| formula | symmetry | case | theory | remark | total spin moment per cell [Bohr magnetons] | maximum local spin moment [Bohr magnetons] |
|---|---|---|---|---|---|---|
| ordered W0.5Mo0.5Se1.5Te0.5 | #156 | neutral missing molybdenum atom (next to 3 Se and 3 Te), calculated in a cell of 36 atoms | r2SCAN+D3(BJ) | doubtful | 0.125 | 0.030 |
| marcasite-type RuAs2 | Pnnm | Ir substituting for Ru, 1 in 8 | DFT-PBEsol | doubtful | 0.323 | 0.058 |